Q: What does PET-MAD-S 1.6 (machine-learned potential) give for Na2Te5 (sodium telluride) (C2/m, monoclinic)?
A: The ΔEf is -0.49 eV atom⁻¹.